- CH3CH(CH3)OH adsorbed on Rh(111) precovered with 1.3 hfac per nm², 1.57 nm² cell, hfac: hexafluoroacetylacetonate: optB88-vdW//rev-vdW-DF2 (remark: the same calculation in rev-vdW-DF2 missed its lab check on clean surfaces; the clean surface's cell may differ in width) adsorption energy relative to that on the clean surface (positive = destabilized) -0.57 eV
- BH₃ adsorbed on the Ir(111) surface with 1.9 preadsorbed acetylacetonate ligands per nm², 1.61 nm² cell, acac: acetylacetonate: rev-vdW-DF2 (remark: this method missed its lab check on clean surfaces; the clean surface's cell may differ in width) adsorption energy relative to that on the clean surface (positive = destabilized) 0.12 eV
- Si₂Cl₆ adsorbate on the NiSi(111) slab with mixed Ni–Si termination and a pre-existing Ni adlayer of 7.8 atoms/nm², simulation cell of 1.16 nm² in the surface plane: optB88-vdW//rev-vdW-DF2 (remark: the same calculation in rev-vdW-DF2 missed its lab check on clean surfaces; an adsorbed state may be short-lived; it binds differently on the clean surface) adsorption energy relative to that on the clean surface (positive = destabilized) -0.50 eV
- CFO adsorbed on Ru(0001) precovered with 9.8 O per nm², 1.02 nm² cell: rev-vdW-DF2 (remark: this method missed its lab check on clean surfaces; an adsorbed state may be short-lived) adsorption energy relative to that on the clean surface (positive = destabilized) 0.58 eV
- Al(CH3)2 adsorbed on Al-terminated γ-TiAl(110) precovered with 4.4 N(CH3)2 per nm², simulation cell of 1.37 nm² in the surface plane: rev-vdW-DF2 (remark: this method missed its lab check on clean surfaces; the layer rearranges into a higher form than its reference, and a lower one may exist; an adsorbed state may be short-lived) adsorption energy relative to that on the clean surface (positive = destabilized) 0.32 eV
- HI on CH₂CHCH₂/Mo(110) at a precoverage of 2.7 CH₂CHCH₂/nm², simulation cell of 1.12 nm² in the surface plane: optB88-vdW//rev-vdW-DF2 (remark: the same calculation in rev-vdW-DF2 missed its lab check on clean surfaces; an adsorbed state may be short-lived) adsorption energy relative to that on the clean surface (positive = destabilized) 0.08 eV
- SiH₃CH₃ adsorbed on the N(CH₃)₂-precovered Si-terminated NbSi₂(101̄2) surface (3.9 N(CH₃)₂/nm²), simulation cell of 1.53 nm² in the surface plane: RPBE//rev-vdW-DF2 (remark: the same calculation in rev-vdW-DF2 missed its lab check on clean surfaces; an adsorbed state may be short-lived; it binds differently on the clean surface) adsorption energy relative to that on the clean surface (positive = destabilized) 0.32 eV
- Ti(C₆H₆)₂ surface species on the silicon termination of C54-TiSi₂(111) with C₆H₆ preadsorbed at an areal density of 1.7 nm⁻², simulation cell of 1.82 nm² in the surface plane: r²SCAN+rVV10//rev-vdW-DF2 (remark: the same calculation in rev-vdW-DF2 missed its lab check on clean surfaces; it binds differently on the clean surface) adsorption energy relative to that on the clean surface (positive = destabilized) -0.06 eV
- Ni(CH₂CHCH₂)₂ adsorbed on Si-terminated NiSi₂(111) precovered with 15.6 Ni per nm², simulation cell of 1.15 nm² in the surface plane: rev-vdW-DF2 (remark: this method missed its lab check on clean surfaces; an adsorbed state may be short-lived; it binds differently on the clean surface) adsorption energy relative to that on the clean surface (positive = destabilized) 0.49 eV
- SiH₄ adsorbed on Si-terminated Mo₃Si(110) precovered with 8.9 Cl per nm², simulation cell of 1.35 nm² in the surface plane: RPBE//rev-vdW-DF2 (remark: the same calculation in rev-vdW-DF2 missed its lab check on clean surfaces; it binds differently on the clean surface) adsorption energy relative to that on the clean surface (positive = destabilized) 0.88 eV
- IrCl(CO)3 adsorbed on Si-terminated IrSi(011) (axes b < a < c) precovered with 7.6 CH3 per nm², 1.57 nm² cell: RPBE//rev-vdW-DF2 (remark: the same calculation in rev-vdW-DF2 missed its lab check on clean surfaces; an adsorbed state may be short-lived; it may split as it lands; it binds differently on the clean surface) adsorption energy relative to that on the clean surface (positive = destabilized) 1.82 eV
- AlH(CH₃)₂_ad on the RhAl(110) facet terminated by both Al and Rh and already bearing PF₃ at a surface density of 3.0 nm⁻², simulation cell of 1.01 nm² in the surface plane: rev-vdW-DF2 (remark: this method missed its lab check on clean surfaces; a bond is so stretched that an adsorbate may be little more than its pieces) adsorption energy relative to that on the clean surface (positive = destabilized) 0.25 eV
- adsorbed RuCl₂(CO)₃ on the Al-terminated (100) surface of RuAl at a preadsorbed Al coverage of 14.9 atoms nm⁻², simulation cell of 1.07 nm² in the surface plane: r²SCAN+rVV10//rev-vdW-DF2 (remark: the same calculation in rev-vdW-DF2 missed its lab check on clean surfaces; it may split as it lands; an adsorbed state may be short-lived; the layer is metastable) adsorption energy relative to that on the clean surface (positive = destabilized) -0.46 eV
- Si₂Cl₆ on CO-precovered (3.8 nm⁻²) Ni-terminated δ-Ni₂Si(100), b<a<c, simulation cell of 1.05 nm² in the surface plane: r²SCAN+rVV10//rev-vdW-DF2 (remark: the same calculation in rev-vdW-DF2 missed its lab check on clean surfaces; it binds differently on the clean surface) adsorption energy relative to that on the clean surface (positive = destabilized) 0.61 eV
- WO₂ on the Si-terminated tetragonal WSi₂(112) surface at an initial O coverage of 12.1 atoms/nm², simulation cell of 1.24 nm² in the surface plane: rev-vdW-DF2 (remark: this method missed its lab check on clean surfaces; the surface itself rearranges; the layer rearranges into a higher form than its reference, and a lower one may exist; an adsorbed state may be short-lived; may include a further rebuilding of the surface; the clean surface was searched harder than the layer) adsorption energy relative to that on the clean surface (positive = destabilized) 1.01 eV
- AlI₃ adsorbed on Al-terminated Al₃Ta(110) precovered with 15.1 F per nm², simulation cell of 1.4 nm² in the surface plane: optB88-vdW//rev-vdW-DF2 (remark: the same calculation in rev-vdW-DF2 missed its lab check on clean surfaces; the surface itself rearranges; the layer rearranges into a lower form than its reference; it may split as it lands; the layer has a lower arrangement that the search missed; the search may have missed a lower arrangement of the layer; may include a further rebuilding of the surface; it binds differently on the clean surface) adsorption energy relative to that on the clean surface (positive = destabilized) 1.80 eV